Relaxed structures from a DFT study of Ga on Si's site near the interface of Si3N4 on the polar faces of Al0.25Ga0.75N

They can include metastable forms and reference structures, such as a clean host or a free molecule. Learned potentials proposed many of the starting structures, and made any amorphous part.

A periodic cell (Al20Ga56H21N146Si49, charge +1), relaxed in r2SCAN:
292
Lattice="11.4786 0 0 -0.4415 11.4701 0 -0.3003 -0.2072 23.7841" pbc="T T T"
H 7.304 10.336 0.01
N 10.2 1.21 0.488
N 0.045 6.65 0.54
N 9.185 4.43 0.665
N 7.002 1.989 0.791
N 6.122 5.045 0.788
N 2.135 8.903 0.842
N 10.573 9.697 0.819
N 4.329 11.061 0.804
N 3.851 2.728 0.865
N 0.751 3.538 0.863
N 3.111 5.808 0.946
N 8.318 7.388 0.907
N 5.252 8.042 0.91
N 1.65 0.426 0.955
N 7.482 10.43 1
Ga 8.75 2.515 1.243
Ga 10.149 7.876 1.328
Al 9.258 10.976 1.319
Ga 6.555 0.285 1.432
Ga 3.377 0.897 1.442
Al 0.416 1.687 1.363
Ga 5.706 3.202 1.407
Ga 10.953 4.89 1.403
Ga 1.799 7.053 1.372
Al 0.85 10.195 1.413
Ga 2.587 4.104 1.47
Ga 7.86 5.593 1.453
Al 4.774 6.272 1.453
Ga 6.995 8.64 1.532
Ga 3.91 9.319 1.509
N 9.232 10.943 3.235
N 0.363 1.76 3.278
N 8.797 2.524 3.255
N 10.967 4.854 3.316
N 10.107 7.851 3.288
N 0.867 10.08 3.325
N 6.536 0.21 3.376
N 3.499 0.957 3.391
N 5.67 3.326 3.366
N 2.58 4.061 3.416
N 7.834 5.556 3.373
N 4.828 6.331 3.373
N 1.74 7.115 3.369
N 6.952 8.617 3.443
N 3.901 9.319 3.429
Ga 1.69 0.449 3.916
Ga 10.101 1.247 3.939
Ga 7.004 2.018 3.93
Al 3.046 5.834 3.925
Ga 10.552 9.654 3.924
Ga 3.909 2.758 3.987
Ga 0.807 3.525 3.965
Ga 9.206 4.294 3.952
Al 6.093 5.063 3.971
Ga -0.03 6.618 3.987
Ga 8.338 7.352 3.974
Al 5.222 8.078 4.012
Al 2.141 8.857 3.994
Ga 7.461 10.434 3.967
Ga 4.351 11.143 4.03
N 1.693 0.463 5.896
N 10.098 1.227 5.897
N 6.988 1.957 5.904
N 3.894 2.752 5.934
N 0.773 3.546 5.928
N 9.25 4.303 5.903
N 6.104 5.046 5.857
N 2.997 5.846 5.851
N -0.032 6.564 5.939
N 8.335 7.363 5.911
N 5.191 8.127 5.891
N 2.165 8.852 5.896
N 10.537 9.652 5.876
N 7.423 10.452 5.921
N 4.37 11.127 5.984
Al 6.548 0.209 6.523
Ga 3.458 0.961 6.55
Ga 0.383 1.739 6.548
Ga 8.762 2.501 6.5
Ga 5.67 3.263 6.522
Ga 2.57 4.057 6.516
Al 10.979 4.811 6.511
Ga 7.869 5.562 6.489
Ga 4.771 6.321 6.516
Al 1.72 7.097 6.488
Ga 10.111 7.877 6.527
Ga 6.972 8.639 6.501
Al 3.894 9.362 6.518
Ga 0.831 10.141 6.536
Ga 9.211 10.911 6.533
N 6.535 0.204 8.43
N 8.756 2.5 8.447
N 10.982 4.802 8.41
N 7.813 5.552 8.425
N 1.721 7.097 8.377
N 6.929 8.613 8.445
N 3.92 9.322 8.41
N 3.422 0.992 8.524
N 5.625 3.283 8.484
N 2.604 4.009 8.492
N 4.815 6.309 8.477
N 10.097 7.916 8.471
N 0.844 10.186 8.508
N 9.211 10.904 8.49
N 0.407 1.701 8.551
Ga 9.187 4.318 9.007
Al 6.095 5.033 9.045
Ga -0.044 6.617 9.019
Ga 8.305 7.357 9.008
Al 5.208 8.078 9.039
Al 1.718 0.437 9.126
Ga 10.061 1.22 9.082
Ga 6.975 1.993 9.06
Al 3.896 2.751 9.078
Ga 0.825 3.539 9.091
Ga 3.012 5.826 9.095
Ga 2.152 8.858 9.108
Ga 7.426 10.386 9.068
Ga 4.311 11.117 9.053
Ga 10.567 9.69 9.192
N 9.178 4.316 10.925
N 6.105 4.989 10.945
N -0.029 6.66 10.94
N 8.324 7.374 10.915
N 5.176 8.059 10.93
N 7.044 1.97 11.023
N 3.896 2.745 10.99
N 7.432 10.377 11.023
N 4.257 11.039 11.012
N 1.668 0.464 11.077
N 10.061 1.276 11.068
N 0.775 3.496 11.138
N 2.932 5.844 11.052
N 2.168 8.819 11.061
N 10.583 9.763 11.211
Al 0.341 1.708 11.402
Ga 6.49 0.155 11.541
Al 8.774 2.586 11.544
Ga 10.925 4.904 11.514
Ga 3.467 0.953 11.613
Ga 5.677 3.205 11.593
Ga 7.842 5.615 11.571
Ga 4.755 6.237 11.599
Ga 10.074 7.918 11.588
Ga 6.947 8.57 11.564
Al 3.9 9.248 11.646
Ga 2.576 4.047 11.73
Al 1.645 7.113 11.682
Ga 9.127 10.974 11.76
Ga 0.976 10.13 11.938
H 3.44 1.092 13.299
N 8.95 2.945 13.337
N 6.167 0.019 13.365
N 10.722 5.309 13.411
N 6.906 8.217 13.442
H 0.268 1.144 13.488
N 8.024 5.75 13.488
N 4.964 5.97 13.526
N 1.312 7.352 13.539
N 9.907 7.883 13.475
N 2.892 4.153 13.587
N 4.07 8.6 13.578
N 9.054 -0.061 13.738
N 5.565 3.041 13.686
N 1.868 10.08 13.747
H 6.505 3.391 13.917
Si 9.119 4.57 13.925
H -0.069 4.694 13.873
H 4.385 9.513 13.942
H 0.221 2.995 14.002
Si 8.341 7.399 13.988
Si -0.279 6.942 14.092
Si 5.447 7.505 14.062
Si 4.472 4.471 14.191
Si 2.336 8.512 14.337
H 9.355 10.918 14.323
Si 5.777 1.329 14.443
Si 7.01 11.12 14.441
Si 8.872 1.703 14.507
Ga 3.067 0.006 14.738
N 0.403 3.544 14.832
Si 0.094 0.857 15.017
Si 2.042 3.943 15.04
N 7.352 1.336 15.15
N 10.779 10.745 15.331
N 4.768 0.423 15.6
N 10.215 1.779 15.573
N 9.139 4.256 15.591
N 1.753 1.253 15.697
N 2.626 2.441 15.701
N 8.419 7.815 15.692
N 6.612 10.126 15.747
N -0.421 6.801 15.825
N 5.622 7.599 15.774
N 4.367 4.275 15.896
Si 10.576 3.407 15.984
N 2.685 8.203 16.055
H 8.975 5.042 16.208
N 1.922 5.302 16.155
Si 6.997 8.537 16.284
Si 9.799 7.622 16.697
Si 4.282 7.91 16.744
Si 5.316 10.864 16.718
Si 3.906 2.752 16.899
Si 0.483 5.775 16.948
Si -0.374 10.347 16.892
Si 3.412 5.214 17.017
N 1.424 10.438 17.033
H 6.201 2.408 17.092
Si 1.618 0.597 17.367
N 11.079 4.176 17.413
N 4.277 9.591 17.38
Si 2.522 9.293 17.499
N 5.361 2.194 17.626
N 10.376 9.018 17.623
H 6.818 6.056 17.67
N 9.41 6.467 17.898
N 4.05 6.574 17.858
N 6.869 0.11 17.999
N 0.08 0.365 18.047
N 2.899 1.44 18.028
N 7.104 8.759 17.988
N 3.219 3.923 18.063
N 0.611 6.763 18.395
H 3.505 0.754 18.485
Si 7.947 6.01 18.613
Si 7.403 10.356 18.697
Si 10.071 3.88 18.859
Si 5.926 1.228 18.982
N 9.672 2.206 18.998
H 8.669 2.162 19.141
Si 2.605 2.819 19.087
N 8.358 4.432 19.146
Si 10.576 6.537 19.177
N 2.15 8.833 19.206
Si 10.417 0.698 19.32
N 9.022 10.696 19.266
Si 10.187 9.337 19.361
Si 6.509 8.126 19.542
Si 4.258 6.25 19.618
N 4.935 -0.019 19.805
Si 1.61 7.255 19.769
N 1.156 2.992 19.932
N 10.909 5.002 19.889
N 5.408 4.887 19.985
N 2.552 5.84 20.123
N 7.513 6.864 20.077
N 9.904 7.826 20.072
N 4.889 7.912 20.054
N 6.646 9.766 20.144
N 3.714 2.372 20.245
N 6.413 2.481 20.168
Si 7.111 4.078 20.253
N 2.154 0.316 20.447
N 0 9.87 20.422
Si 1.729 10.05 20.449
Si 1.052 4.669 20.498
Si 4.935 3.375 20.667
Si 4.783 9.722 20.651
Si 3.778 0.747 20.771
Si 1.104 1.549 21.029
H -0.396 10.636 20.98
N 10.981 0.875 21.086
Si 8.729 7.413 21.268
H 0.145 8.227 21.314
N 0.691 7.365 21.383
N 3.163 9.882 21.538
Si 7.278 10.101 21.75
N 8.359 0.299 22.007
N 7.37 4.331 22.001
N 8.239 8.769 22.143
N 0.751 4.845 22.202
N 9.56 6.064 22.185
N 5.548 10.134 22.244
H 7.546 0.836 22.331
N 4.593 3.648 22.33
N 4.116 0.931 22.421
Si 9.801 1.254 22.41
N 10.121 3.041 22.384
H 5.519 6.154 22.396
N 1.685 2.303 22.464
Si -0.166 6.27 22.506
Si 8.977 4.426 22.666
Si 5.817 4.771 22.825
Si 4.082 10.801 22.846
Si 3.46 2.431 22.93
Si 0.374 3.363 22.927
H 1.913 8.677 23.605
H 10.218 9.469 23.578
H 7.966 7.323 23.677
H 4.974 7.889 23.673

A periodic cell (Al20Ga56H21N146Si49, net moment 1 μB), relaxed in r2SCAN:
292
Lattice="11.4786 0 0 -0.4415 11.4701 0 -0.3003 -0.2072 23.7841" pbc="T T T"
H 7.27 10.335 0.018
N 10.199 1.207 0.484
N 0.043 6.637 0.549
N 9.177 4.416 0.677
N 6.997 1.988 0.788
N 3.84 2.723 0.839
N 6.098 5.034 0.762
N 2.129 8.904 0.838
N 10.566 9.688 0.819
N 4.313 11.084 0.785
N 0.75 3.527 0.852
N 8.307 7.378 0.914
N 5.247 8.047 0.903
N 1.64 0.423 0.958
N 3.105 5.81 0.952
N 7.472 10.43 1.004
Ga 8.747 2.506 1.239
Ga 10.141 7.864 1.326
Al 9.252 10.975 1.31
Ga 6.542 0.286 1.422
Ga 3.368 0.901 1.433
Al 0.407 1.685 1.359
Ga 5.695 3.198 1.393
Ga 10.951 4.879 1.4
Ga 7.84 5.579 1.44
Al 4.771 6.273 1.441
Ga 1.794 7.054 1.369
Al 0.843 10.193 1.41
Ga 2.581 4.1 1.454
Ga 6.99 8.639 1.531
Ga 3.907 9.334 1.489
N 9.229 10.944 3.23
N 0.359 1.761 3.277
N 8.793 2.522 3.254
N 10.965 4.851 3.315
N 10.104 7.848 3.289
N 0.863 10.08 3.324
N 6.533 0.213 3.37
N 3.495 0.96 3.385
N 5.667 3.328 3.355
N 2.577 4.061 3.405
N 7.829 5.552 3.366
N 4.83 6.333 3.366
N 1.738 7.117 3.369
N 6.951 8.618 3.443
N 3.901 9.323 3.417
Ga 1.687 0.451 3.91
Ga 10.096 1.248 3.939
Ga 7.001 2.02 3.927
Al 3.048 5.834 3.913
Ga 10.546 9.653 3.921
Ga 3.908 2.762 3.98
Ga 0.806 3.525 3.963
Ga 9.203 4.292 3.951
Al 6.092 5.062 3.971
Ga -0.031 6.615 3.984
Ga 8.333 7.348 3.971
Al 5.222 8.081 4.006
Al 2.142 8.859 3.988
Ga 7.457 10.438 3.961
Ga 4.351 11.147 4.023
N 3.005 5.847 5.842
N 1.694 0.468 5.893
N 10.095 1.234 5.896
N 6.991 1.963 5.902
N 3.901 2.76 5.925
N 0.776 3.551 5.926
N 9.253 4.305 5.905
N 6.11 5.048 5.858
N -0.03 6.562 5.936
N 8.335 7.363 5.909
N 5.198 8.13 5.887
N 2.169 8.853 5.891
N 10.532 9.655 5.875
N 7.423 10.458 5.915
N 4.377 11.133 5.976
Al 6.554 0.217 6.529
Ga 3.467 0.97 6.538
Ga 0.379 1.746 6.547
Ga 8.759 2.506 6.516
Ga 5.676 3.265 6.533
Ga 2.576 4.059 6.515
Al 10.98 4.811 6.519
Ga 7.874 5.563 6.499
Ga 4.777 6.323 6.517
Al 1.724 7.093 6.479
Ga 10.113 7.874 6.523
Ga 6.98 8.649 6.504
Al 3.903 9.368 6.508
Ga 0.831 10.143 6.525
Ga 9.206 10.92 6.534
N 6.545 0.22 8.434
N 10.988 4.801 8.421
N 7.827 5.556 8.437
N 1.728 7.087 8.368
N 6.948 8.631 8.45
N 3.936 9.331 8.396
N 3.439 1.009 8.5
N 0.406 1.712 8.544
N 8.754 2.507 8.464
N 5.636 3.289 8.493
N 2.615 4.014 8.484
N 4.828 6.316 8.48
N 10.105 7.909 8.464
N 0.845 10.186 8.499
N 9.203 10.92 8.487
Ga 9.196 4.317 9.042
Ga -0.036 6.615 9.03
Ga 8.314 7.364 9.017
Al 5.228 8.091 9.031
Al 1.736 0.454 9.079
Ga 10.059 1.228 9.107
Ga 6.977 1.999 9.109
Al 3.906 2.763 9.094
Ga 0.843 3.546 9.105
Al 6.109 5.035 9.06
Ga 3.024 5.822 9.102
Ga 2.169 8.849 9.065
Ga 7.426 10.411 9.11
Ga 4.323 11.134 9.054
Ga 10.542 9.693 9.167
N 8.343 7.388 10.925
N 5.21 8.083 10.919
N 1.698 0.47 11
N 3.904 2.771 10.992
N 9.195 4.319 10.963
N 6.127 5.002 10.956
N -0.009 6.65 10.955
N 2.195 8.804 11.022
N 4.263 11.052 10.991
N 10.073 1.3 11.088
N 7.042 1.982 11.08
N 2.954 5.845 11.057
N 7.432 10.418 11.064
N 0.814 3.493 11.151
N 10.541 9.756 11.169
Al 0.365 1.698 11.373
Ga 10.956 4.885 11.55
Ga 6.466 0.171 11.636
Al 8.78 2.591 11.621
Ga 7.858 5.633 11.595
Ga 4.782 6.271 11.575
Ga 10.096 7.909 11.6
Ga 6.982 8.604 11.573
Al 3.934 9.269 11.602
Ga 3.486 0.977 11.663
Ga 5.671 3.226 11.653
Al 1.671 7.101 11.691
Ga 0.933 10.119 11.675
Ga 2.609 4.055 11.801
Ga 9.11 11.04 11.905
H 3.475 1.066 13.242
N 5.976 -0.014 13.447
N 8.947 2.985 13.415
N 10.798 5.256 13.459
N 8.082 5.815 13.501
N 4.985 6.089 13.475
N 9.997 7.878 13.501
N 6.966 8.284 13.459
N 1.37 7.311 13.562
N 4.077 8.699 13.571
N 8.9 0.096 13.712
N 5.52 3.112 13.722
N 2.916 4.245 13.671
N 1.757 9.982 13.71
H 2.465 10.72 13.793
H -0.031 4.565 13.899
H 4.365 9.63 13.93
H 6.49 3.342 13.973
Si 9.144 4.609 13.956
Si 8.401 7.456 14.017
Si -0.213 6.89 14.133
Si 5.488 7.596 14.062
Si 4.521 4.621 14.214
Ga 0.247 11.07 14.179
H 0.424 2.566 14.442
Si 2.409 8.43 14.373
Si 6.934 11.192 14.443
Si 5.547 1.303 14.522
Si 8.779 1.688 14.531
N 0.473 3.437 14.961
Si 2.137 3.827 15.138
N 7.193 1.386 15.16
N 1.247 0.915 15.408
H 9.637 10.187 15.508
N 9.181 4.395 15.621
N 10.552 10.604 15.641
N 3.255 2.579 15.718
N 8.501 7.924 15.723
N 4.581 0.384 15.798
N 9.98 1.865 15.809
N 5.687 7.634 15.773
N 6.583 10.176 15.771
N 4.653 4.722 15.937
N -0.363 6.814 15.876
Si 10.555 3.476 16.035
N 2.781 8.139 16.052
Si 2.805 0.98 16.218
N 1.944 5.234 16.229
H 9.069 5.204 16.218
Si 11.214 0.821 16.252
Si 7.033 8.6 16.301
Si 4.427 3.22 16.824
Si 9.86 7.643 16.768
Si 4.361 7.917 16.772
Si 5.272 10.845 16.782
H 6.381 2.052 16.928
Si 3.439 5.346 17.049
Si 0.509 5.747 17.01
N 1.568 10.422 17.002
Si -0.071 10.253 17.199
N 11.058 4.207 17.475
Si 2.587 9.274 17.538
N 4.336 9.53 17.465
N 5.637 2.314 17.582
H 6.831 6.065 17.686
N 10.499 8.954 17.78
N -0.169 0.332 17.909
N 2.502 1.382 17.852
N 9.419 6.485 17.942
N 4.049 6.662 17.939
N 6.873 0.111 18.038
N 7.122 8.762 18.014
N 3.453 3.975 18.053
H 2.117 0.612 18.372
H 8.743 2.136 18.539
N 0.637 6.719 18.457
Si 7.95 6.012 18.64
Si 7.388 10.351 18.745
Si 2.622 2.749 18.83
Si 10.064 3.881 18.926
Si 5.923 1.257 19.001
N 9.632 2.202 19.029
N 8.359 4.439 19.178
Si 10.588 6.519 19.229
N 2.153 8.82 19.246
Si 10.352 0.676 19.317
N 8.992 10.646 19.375
Si 10.166 9.306 19.471
Si 6.51 8.121 19.572
Si 4.277 6.266 19.671
N 4.974 -0.058 19.82
Si 1.631 7.251 19.812
N 1.255 3.028 19.865
N 10.921 4.984 19.948
N 3.766 2.322 20.021
N 5.429 4.9 20.011
N 7.516 6.865 20.103
N 4.904 7.909 20.124
N 6.393 2.478 20.213
N 2.578 5.839 20.156
N 9.918 7.788 20.158
N 6.639 9.75 20.179
Si 7.108 4.051 20.274
N 2.149 0.31 20.415
Si 1.115 4.656 20.494
N -0.002 9.886 20.468
Si 1.739 10.051 20.465
Si 4.891 3.371 20.606
Si 3.779 0.756 20.669
Si 4.79 9.732 20.666
Si 1.125 1.587 20.941
N 10.987 0.92 21.033
H -0.372 10.684 20.998
Si 8.713 7.389 21.314
N 0.712 7.361 21.429
H 0.175 8.228 21.373
N 3.157 9.869 21.561
Si 7.274 10.094 21.773
N 8.37 0.288 22.018
N 7.356 4.32 22.022
N 0.772 4.834 22.206
N 9.552 6.041 22.22
N 8.222 8.751 22.183
H 7.559 0.834 22.331
N 4.091 0.947 22.347
N 4.522 3.652 22.271
N 5.548 10.149 22.272
Si 9.808 1.259 22.383
N 1.672 2.297 22.422
N 10.113 3.039 22.388
H 5.487 6.147 22.389
Si -0.162 6.248 22.51
Si 8.962 4.413 22.68
Si 5.777 4.755 22.788
Si 4.067 10.83 22.818
Si 3.434 2.42 22.9
Si 0.372 3.352 22.911
H 1.905 8.678 23.6
H 10.209 9.456 23.579
H 7.953 7.328 23.686
H 4.975 7.9 23.666

A periodic cell (Al20Ga56H21N146Si49, net moment 1 μB), relaxed in r2SCAN:
292
Lattice="11.4786 0 0 -0.4415 11.4701 0 -0.3003 -0.2072 23.7841" pbc="T T T"
H 7.286 10.323 0.019
N 10.201 1.203 0.481
N 0.044 6.634 0.545
N 9.176 4.41 0.683
N 6.996 1.984 0.783
N 3.837 2.719 0.839
N 0.753 3.525 0.844
N 6.097 5.031 0.772
N 2.131 8.901 0.838
N 10.569 9.685 0.817
N 4.31 11.083 0.782
N 1.642 0.42 0.945
N 3.107 5.808 0.945
N 8.309 7.375 0.919
N 5.249 8.045 0.907
N 7.475 10.427 1.005
Ga 8.746 2.501 1.246
Ga 10.145 7.862 1.33
Al 9.256 10.971 1.313
Ga 6.543 0.281 1.423
Ga 3.365 0.897 1.438
Al 0.411 1.681 1.356
Ga 5.694 3.192 1.398
Ga 10.954 4.875 1.401
Ga 7.841 5.576 1.447
Al 4.769 6.272 1.448
Ga 1.796 7.052 1.371
Al 0.846 10.191 1.41
Ga 2.583 4.1 1.457
Ga 6.992 8.636 1.539
Ga 3.907 9.333 1.494
N 9.236 10.94 3.23
N 0.367 1.756 3.272
N 8.797 2.517 3.253
N 10.972 4.847 3.312
N 10.11 7.846 3.288
N 0.87 10.079 3.321
N 6.536 0.21 3.371
N 3.499 0.957 3.384
N 5.67 3.323 3.357
N 2.584 4.058 3.404
N 7.833 5.55 3.369
N 4.833 6.331 3.369
N 1.744 7.115 3.369
N 6.956 8.616 3.447
N 3.905 9.323 3.42
Ga 1.693 0.447 3.92
Ga 10.106 1.244 3.94
Ga 7.006 2.016 3.933
Al 3.051 5.83 3.92
Ga 10.556 9.652 3.926
Ga 3.911 2.756 3.987
Ga 0.813 3.52 3.965
Ga 9.209 4.289 3.951
Al 6.096 5.059 3.972
Ga -0.026 6.612 3.986
Ga 8.34 7.347 3.973
Al 5.225 8.08 4.011
Al 2.146 8.858 3.994
Ga 7.464 10.437 3.967
Ga 4.354 11.147 4.032
N 3.01 5.842 5.844
N 1.707 0.463 5.894
N 10.108 1.23 5.891
N 6.999 1.96 5.905
N 3.906 2.751 5.931
N 0.786 3.545 5.92
N 9.262 4.302 5.9
N 6.117 5.045 5.857
N -0.022 6.56 5.935
N 8.347 7.363 5.908
N 5.203 8.131 5.89
N 2.176 8.854 5.896
N 10.547 9.654 5.876
N 7.433 10.458 5.918
N 4.382 11.133 5.985
Al 6.561 0.214 6.534
Ga 8.775 2.501 6.513
Ga 5.68 3.262 6.532
Ga 2.58 4.051 6.522
Al 10.993 4.804 6.518
Ga 7.885 5.561 6.494
Ga 4.784 6.321 6.514
Al 1.731 7.092 6.481
Ga 10.125 7.877 6.528
Ga 6.989 8.646 6.502
Al 3.908 9.368 6.518
Ga 0.841 10.147 6.547
Ga 9.223 10.919 6.539
Ga 3.467 0.964 6.564
Ga 0.395 1.74 6.558
N 6.552 0.217 8.442
N 11.005 4.792 8.412
N 7.839 5.558 8.428
N 1.738 7.085 8.365
N 6.961 8.629 8.445
N 3.944 9.334 8.408
N 3.444 0.999 8.536
N 0.431 1.7 8.529
N 8.774 2.503 8.454
N 5.642 3.289 8.492
N 2.625 4.002 8.486
N 4.839 6.317 8.472
N 10.121 7.915 8.467
N 0.86 10.192 8.519
N 9.226 10.918 8.486
Ga 9.213 4.316 9.023
Al 6.121 5.038 9.047
Ga -0.028 6.605 9.021
Ga 8.332 7.364 9.012
Al 5.239 8.09 9.026
Ga 10.1 1.23 9.121
Ga 6.996 2.007 9.084
Al 3.914 2.76 9.105
Ga 0.851 3.518 9.132
Ga 3.033 5.813 9.086
Ga 2.171 8.845 9.083
Ga 7.452 10.408 9.09
Ga 4.332 11.129 9.067
Al 1.732 0.456 9.16
Ga 10.567 9.699 9.195
N 9.203 4.322 10.943
N 6.143 5.008 10.939
N -0.01 6.643 10.941
N 8.36 7.391 10.92
N 5.227 8.085 10.91
N 3.92 2.762 11.019
N 2.979 5.831 11.035
N 2.208 8.775 11.024
N 7.454 10.414 11.046
N 4.293 11.046 11.041
N 1.718 0.461 11.093
N 10.086 1.295 11.058
N 7.053 1.999 11.054
N 0.826 3.499 11.13
N 10.569 9.766 11.201
Ga 10.972 4.872 11.527
Ga 6.52 0.192 11.561
Al 8.807 2.585 11.57
Ga 5.692 3.248 11.644
Ga 7.876 5.633 11.576
Ga 4.795 6.273 11.552
Ga 10.116 7.916 11.6
Ga 6.997 8.603 11.557
Al 3.93 9.247 11.609
Ga 3.502 0.967 11.657
Al 0.363 1.708 11.652
Al 1.678 7.063 11.66
Ga 2.601 4.061 11.79
Ga 0.971 10.089 11.813
Ga 9.139 11.04 11.86
H 0.265 1.511 13.229
N 6.112 0.095 13.413
H 3.913 1.216 13.362
N 8.946 2.966 13.372
N 10.781 5.218 13.447
N 8.078 5.801 13.491
N 5.016 6.102 13.45
N 1.403 7.131 13.54
N 10.014 7.846 13.501
N 6.995 8.301 13.451
N 4.113 8.662 13.542
N 1.745 9.813 13.599
N 8.954 0.039 13.72
N 5.546 3.16 13.72
N 2.939 4.267 13.665
H -0.035 4.546 13.878
Si 9.136 4.583 13.932
H 6.517 3.355 13.985
Si 8.415 7.44 14.004
Si 5.517 7.602 14.043
H 4.269 9.588 13.966
Si -0.204 6.844 14.116
Si 4.544 4.658 14.209
H 0.412 2.667 14.306
Si 2.412 8.337 14.264
Si 5.338 1.331 14.384
Si 8.868 1.655 14.454
Si 6.984 11.153 14.454
N 7.186 1.366 15.049
N 0.504 3.429 14.99
Ga 0.952 10.619 14.961
Si 2.144 3.89 15.123
H 9.72 10.367 15.168
N 1.405 0.935 15.461
N 9.166 4.353 15.602
N 10.58 10.641 15.628
N 3.354 2.712 15.707
N 8.481 7.903 15.713
N 4.571 0.42 15.771
N 10.024 1.845 15.764
N 5.695 7.642 15.759
N 6.552 10.176 15.765
N 4.69 4.824 15.943
N -0.384 6.801 15.873
Si 10.565 3.469 16.02
N 2.803 8.079 15.977
Si -0.163 0.839 16.178
Si 2.924 1.175 16.197
H 9.033 5.159 16.196
N 1.937 5.247 16.251
Si 7.028 8.595 16.297
Si 4.357 7.926 16.734
Si 4.516 3.333 16.834
Si 9.814 7.602 16.762
Si 5.232 10.854 16.764
H 6.392 2.048 16.913
N 1.314 10.105 16.863
Si 0.488 5.748 17.01
Si 3.431 5.389 17.054
Si -0.308 10.213 17.234
N 4.253 9.556 17.407
N 11.045 4.205 17.467
Si 2.507 9.177 17.476
N 5.674 2.351 17.57
H 6.806 6.06 17.691
N 10.312 8.925 17.818
N -0.173 0.341 17.896
N 2.593 1.357 17.851
N 9.394 6.449 17.945
N 4.035 6.703 17.945
N 6.844 0.123 18.014
N 7.086 8.774 18.008
N 3.484 4 18.055
H 2.028 0.624 18.251
N 0.604 6.741 18.45
H 8.703 2.149 18.58
Si 7.923 6.002 18.647
Si 7.362 10.364 18.737
Si 2.658 2.747 18.822
Si 10.049 3.888 18.914
Si 5.911 1.274 19.006
N 9.619 2.212 19.016
N 8.343 4.437 19.191
Si 10.563 6.516 19.23
N 2.124 8.831 19.224
Si 10.341 0.69 19.306
N 8.962 10.672 19.383
Si 10.098 9.296 19.516
Si 6.494 8.13 19.572
Si 4.264 6.281 19.673
N 4.972 -0.052 19.814
N 1.273 3.029 19.837
Si 1.604 7.262 19.807
N 10.916 4.98 19.939
N 3.785 2.322 20.019
N 5.418 4.909 20.019
N 2.559 5.851 20.137
N 7.493 6.868 20.102
N 4.888 7.923 20.126
N 6.39 2.484 20.219
N 9.897 7.769 20.185
N 6.626 9.76 20.173
Si 7.102 4.054 20.291
N 2.137 0.314 20.391
Si 1.717 10.056 20.45
Si 1.11 4.654 20.479
N -0.032 9.89 20.459
Si 4.889 3.38 20.622
Si 3.769 0.751 20.663
Si 4.774 9.738 20.663
Si 1.121 1.594 20.924
N 10.981 0.931 21.019
H -0.388 10.707 20.973
Si 8.687 7.374 21.329
N 0.702 7.367 21.427
H 0.162 8.231 21.381
N 3.14 9.879 21.546
Si 7.256 10.099 21.771
N 8.362 0.288 22.025
N 7.348 4.321 22.033
N 0.766 4.832 22.192
N 9.54 6.032 22.226
N 8.2 8.751 22.177
N 4.077 0.946 22.341
N 4.515 3.655 22.28
N 5.531 10.151 22.266
H 7.56 0.828 22.372
Si 9.803 1.259 22.386
N 1.667 2.3 22.406
N 10.107 3.038 22.387
H 5.483 6.148 22.399
Si -0.168 6.245 22.509
Si 8.957 4.406 22.691
Si 5.771 4.756 22.803
Si 4.053 10.832 22.817
Si 3.426 2.418 22.902
Si 0.369 3.352 22.905
H 1.908 8.674 23.6
H 10.216 9.455 23.577
H 7.951 7.323 23.692
H 4.977 7.897 23.67
